Calculated properties

PtCuPS2 in Cmc21, orthorhombic / MACE-MPA-0 (machine-learned potential) / bulk modulus 119 GPa
InGa3Al4N8 in P3m1, at 12 GPa / r2SCAN meta-GGA / mean electron effective mass 0.40 m_e
Y3Tl in Pm-3m, -0.75% biaxial strain in the (111) plane / SevenNet-0 (machine-learned potential) / energy relative to the unstrained cell 0.479 meV/atom / mean in-plane stress, positive in tension -0.353 GPa
MgSnP2O8 in C2/m, monoclinic / DD-PBE0 / computed smallest direct gap 6.779 eV
Fe2AgGa3 in P4/mmm, tetragonal / PBEsol+SOC / density of states within about 0.2 eV of the Fermi level 0.798 states/eV per atom / largest spin moment on one atom 0.427 μB / largest orbital moment on one atom, in size 0.015 μB
Ti3Ru in Fm-3m, cubic / r2SCAN+SOC / net magnetic moment 0.7 μB/atom
Sc3Ga in I4/mmm, tetragonal / DFT (PBEsol) / density of states within about 0.2 eV of the Fermi level 1.215 states/eV per atom / mean Fermi velocity 1.812 10⁵ m/s / energy relative to the P63/mmc structure 51.68 meV/atom
Hf5MoC6 in C2/m / DFT (PBEsol) / density of states within about 0.4 eV of the Fermi level 0.285 states/eV per atom
C14H24Ge2 in C2/m, monoclinic / HSE06+D3 / lattice constant a 14.11 Å / lattice constant b 10.60 Å / lattice constant c 5.617 Å / density 1.398 g/cm³ / mean distance to the nearest neighbour 1.136 Å / β of the conventional cell 107.3 °
Ba3Sc2Cr2As2O5 in I4/mmm, -2% biaxial strain in the (100) plane / PBEsol+DMFT / largest lasting moment of a d shell in the paramagnet 3.764 μB / largest instantaneous moment of a d shell 3.974 μB
Au3Ge in Pm-3m, cubic / DFT-LDA / formation energy 0.1 eV/atom
Au7Ni2 in P-31m, trigonal / EAM (force field) / volume 16 Å³/atom
CsBe4As3 in P4/mmm, tetragonal / HSE06 hybrid DFT / formation energy -0.3 eV/atom
CuVO3 in Im-3, +0.8% biaxial strain in the (111) plane / DFT (PBEsol) / density of states within about 0.4 eV of the Fermi level 0.560 states/eV per atom / energy relative to the unstrained cell 1.061 meV/atom / mean in-plane stress, positive in tension 2.655 GPa
Pt3NiS8 in R-3m, rhombohedral / HSEsol / computed band gap 0.6 eV
YUO4 in I41/amd, tetragonal / HSE06 hybrid DFT (remark: doubtful) / computed band gap 1.4 eV